adsorbate-free Ru(0001), C atom (in C12H13Ru; bonded to H and 2 C, and to 2 Ru of the surface; one of 2 alike) of reacted (benzene)(1,3-cyclohexadiene)ruthenium (split into C12H13Ru (on Ru) and H (on Ru)), θ = 0.99 nm⁻²; RPBE ΔSCF on r2SCAN+rVV10 geometries (remark: not checked against measurements; other products may be lower); core-level C 1s binding-energy shift (relative to C bonded to H, 2 C and Ru in gaseous Ru(C6H6)(chd), 1.41, 1.42 and 2.24 Å from its heavy neighbours, after adding the adsorbate-free surface's work function) -0.61 eV
amorphous SiO2 with 4.1 Si-CH3 per nm², C atom (in a molecule with no bond to the surface; bonded to 3 H and N; one of 8 alike) of intact adsorbed Zr(NMe2)4, coverage 0.69 per nm²; PBEsol ΔSCF on r2SCAN+rVV10 geometries (remark: not checked against measurements; one small patch, and a learned potential made the glass); change in C 1s binding energy from that of C bonded to 3 H and N in tetrakis(dimethylamino)zirconium vapour -0.83 eV